Simulation summary

Within ωB97M-V//PBE0-D3(BJ), the gas-phase reaction Te(iPr)2 → TeH(iPr) + propene (remark: not checked against measurements) is found to have a reaction enthalpy at 298 K of 88.6 kJ/mol, a Gibbs energy of reaction at 298 K and 1 bar of 32 kJ/mol, a Gibbs energy of reaction at 500 K and 1 bar of -8 kJ/mol and a Gibbs energy of reaction at 700 K and 1 bar of -48 kJ/mol.